Simulation summary

1. LaAu3Ge (space group Cm): PBEsol lattice constant a 7.279 Å, lattice constant b 6.481 Å, c 5.368 Å, theoretical density 12.75 g/cc, mean NN distance 2.653 Å, β (conventional cell) 124.4 degrees
2. CuCd2GaSe4 (space group I-4, #82): GLLB-SC calculated E_gap 1.0 eV
3. KLaIn2Br6 (space group R3): r2SCAN volume 40 A^3/atom
4. BiCuO4 (space group Cmmm, #65), (001) biaxial strain, ε = -0.5%: PBEsol+DMFT calculated E_gap 0.0 eV
5. K6B2AsP3 (space group P1): PBEsol+D3(BJ) calculated E_gap 1.6 eV
6. HgPtCl6 (space group C2/m), +3% uniaxial strain along [001], other dimensions held: r2SCAN+D3(BJ) elastic strain energy 3.011 meV/atom, uniaxial stress σ (positive in tension) 1.242 GPa
7. AuCuGa2Te4 (space group I-42m, #121): LDA volume 28 A^3/atom
8. Au3Pd (space group P63/mmc), on the lattice of Au3Cu: PBEsol intrinsic resistivity at 300 K 2 μΩ-cm
9. Ca3AlAsO3 (space group P63/mmc): r2SCAN+D4 (remark: without LO-TO splitting) maximum zone-center phonon frequency (no LO-TO splitting) 992 cm^-1
10. BaCaSe2 (space group P63/mmc): HSE06 calculated E_gap 2.7 eV
11. SnSiO4 (space group P2/c, #13): BEEF-vdW CBM effective mass 0.27 m0
12. KBa2O6At (space group R-3): optB86b-vdW (remark: doubtful: it includes the strain energy of another functional's geometry) enthalpy of formation -1.9 eV per atom
13. BeSiBiSb (space group Cc, #9): LDA (remark: doubtful) CBM effective mass 0.16 m0
14. MgCdSSe (space group P3m1, #156), at p = 1 GPa: PBEsol (remark: doubtful) static relative permittivity 8
15. SrCaCdAsSb (space group Cmc2_1, #36): HISS+SOC volume 30 A^3/atom
16. ScPOTeSe2 (space group P1, #1): r2SCAN lowest zone-center optical phonon frequency (negative if imaginary) 60.38 cm^-1